DFT results

WC run on AsI₃ (arsenic triiodide), nanosheet, under an in-plane biaxial strain of +2% finished: ionization energy = 6.24 eV
DFT-LDA run on RuCoGeSi [P4mm, no. 99], (110) biaxial strain, ε = -2% finished: density of states within about 0.2 eV of the Fermi level = 0.696 states/eV per atom, mean Fermi velocity = 2.383 10⁵ m/s, energy relative to the unstrained cell = 15.29 meV/atom, mean in-plane stress, positive in tension = -10.25 GPa
HSE06@PBE run on AgLaNCl [R3m], +3% biaxial strain in the (0001) plane finished: computed smallest direct gap = 3.549 eV
HSE06@PBE run on CSiO₄ [C222₁, no. 20] finished: computed band gap = 8.58 eV